Simulation summary

Q: What does DFT (PBEsol) give for Ir1 P1 Ti1 (P-62m, #189) (remark: without LO-TO splitting)?
A: The highest zone-center phonon frequency is 422 cm-1.

Q: What does DFT-LDA give for MgCu2SnTe4 (P-42m)?
A: The formation energy is -0.26 eV/atom.

Q: What does WC give for wurtzite cadmium selenide (uniaxial strain ∥ [11-20]: -0.75%)?
A: The energy relative to the unstrained cell is 0.198 meV/atom and the uniaxial stress, positive in tension is -0.300 GPa.

Q: What does r2SCAN meta-GGA give for Cu1 Ga1 Rh1 Ti1 (F-43m, #216) (+2.4% biaxial strain parallel to (111), zero out-of-plane strain)?
A: The density of states within about 0.2 eV of the Fermi level is 0.773 states/eV per atom, the mean Fermi velocity is 3.002 10⁵ m/s, the energy relative to the unstrained cell is 19.19 meV/atom and the mean in-plane stress, positive in tension is 8.683 GPa.

Q: What does DFT (PBEsol) give for Ca3Al (Pm-3m)?
A: The Poisson's ratio (Hill average) is 0.308, the elastic constant C13 is 24.70 GPa and the elastic constant C33 is 30.51 GPa.

Q: What does DFT-LDA give for antifluorite magnesium germanide?
A: The formation energy is -0.31 eV/atom.
In the lab, it shows a formation enthalpy of -115 kJ/mol, or -0.399 eV/atom (CaF2 type (C1), 298 K).

Q: What does DFT-LDA give for MnSeTe (P3m1)?
A: The net magnetic moment is 0.99 μB/atom.

Q: What does HSE06+D3(BJ) give for Pt2 S1 Se5 Ta1 (P3m1, #156) (-0.8% biaxial strain parallel to (0001))?
A: The density of states within about 0.2 eV of the Fermi level is 0.210 states/eV per atom, the energy relative to the unstrained cell is 1.485 meV/atom and the mean in-plane stress, positive in tension is -1.555 GPa.

Task: estimate the DFT (PBEsol) result for Ga1 Ni8 (I4/mmm, #139).
Answer: formation energy -0.13 eV/atom

Task: estimate the HSE06 hybrid DFT result for ordered FeSi0.5Ge0.5 (P4/mmm, #123).
Answer: volume 10.7 Å³/atom

Task: estimate the rVV10 result for Al2 Se3 Te2 Zn2 (P-3m1, #164).
Answer: lowest optical phonon at the zone centre (negative if imaginary) -100.1 cm⁻¹

Task: estimate the DFT (PBEsol) result for ordered Hf0.5Zr0.5N (P63/mmc, #194).
Answer: elastic constant C33 504.8 GPa, elastic constant C44 190.6 GPa, Poisson's ratio (Hill average) 0.217, longitudinal speed of sound in a polycrystal 7.010 km/s, transverse speed of sound in a polycrystal 4.216 km/s and elastic Debye temperature 612.9 K